Simulation summary

- As substituting for Si at the Σ19 (331)[1-10] symmetric tilt grain boundary in diamond-cubic Si, substituting for Si 3.8 Å from the boundary plane, charge +1, one solute atom per 0.97 nm²: r2SCAN (remark: not checked against measurements; no finite-size charge correction) solute segregation energy, referenced to a substitutional site in bulk Si (negative values favour segregation) -0.06 eV